Calculated properties

interstitial oxygen near the interfaces of SiO2 on the polar basal faces of 4H-SiC (0.7 Å into the amorphous SiO2 from interface 1, the Si face, (0001), of 4H-SiC against SiO2, bonded to 1 C + 1 Si at charge +2, bonded to 1 Si at charge -2) was studied in DFT-r2SCAN (remark: one site in one model; shallow levels aren't counted), where its stable charge state in the p-type limit (EF at the top of the 4H-SiC valence band) equals 2 e and its equilibrium defect charge with EF aligned to the bottom of the conduction band of 4H-SiC equals 0.00 e.